DFT results

compound & symmetry & system & method & remark & result \\
\hline
Pt2Nb & Immm, orthorhombic & Ag-on-Nb substitution (Ag_Nb), 1 in every 9 substituted & optB88-vdW & - & D(E) averaged from about 0.4 eV below to about 0.4 eV above E_F 0.621 states/eV per atom \\
Au4Sr5Ge & P4/mmm, tetragonal & La-on-Sr substitution (La_Sr) (site 3 of 3), 1 in every 20 substituted & DFT (r2SCAN) & - & unit-cell parameter a 3.795 Å; cell parameter along the c axis 19.23 Å; average distance from the dopant site to its 8 nearest neighbors 3.244 Å; relative change in volume per atom -0.310 % \\
Cr2Ta4C3 & P3m1, trigonal & W-on-Ta substitution (W_Ta) (site 4 of 4), 1 in every 16 substituted & DFT (r2SCAN) & - & D(E) averaged from about 0.4 eV below to about 0.4 eV above E_F 0.425 states/eV per atom \\
TlTaSe3 & Pnma & (010) surface, 5.4 Å film & DFT (r2SCAN) & - & electron affinity 4.87 eV \\
AlFeGd3S7 & P6_3, hexagonal & neutral Fe interstitial (Fe_i), calculated in a cell of 24 atoms & DFT (PBEsol) & - & calculated HOMO-LUMO energy gap ΔE_HL 0.061 eV \\
Pt4Ag2SeS5 & Cm & - & DFT (r2SCAN) & - & polycrystalline transverse sound velocity 1.613 km s⁻¹; Θ_D (elastic) 201.9 K \\
Cu2CaSi & P6_3/mmc, hexagonal & - & PET-OMAD-S (machine-learned potential) & - & lowest zone-centre optic mode frequency (negative when imaginary) 55.67 1/cm \\
NiTa & P4/mmm, tetragonal & neutral Ni monovacancy (V_Ni), calculated in a cell of 32 atoms & hybrid DFT (HSE06) & - & D(E) averaged from about 0.4 eV below to about 0.4 eV above E_F 0.733 states/eV per atom \\
Hf2ZrCr2N5 & R-3m & - & DFT (r2SCAN) & - & D(E) averaged from about 0.4 eV below to about 0.4 eV above E_F 0.274 states/eV per atom; spin polarization near the Fermi level 1.44 %; largest local magnetic moment (spin contribution) 2.566 μB \\
GaZr3O(100) slab & Cmcm, orthorhombic & thickness t = 6.9 Å & HISS & - & work function Φ 3.02 eV \\
Ir2Sc4Si(11-20) slab & R-3m, rhombohedral & thickness t = 11.3 Å & DFT (r2SCAN) & - & surface formation energy 1.45 J m-2 \\
La4N2O3(010) slab & C2/m, monoclinic & thickness t = 5.5 Å & DFT-LDA & doubtful: it includes the strain energy of another functional's geometry & surface formation energy 1.38 J m-2 \\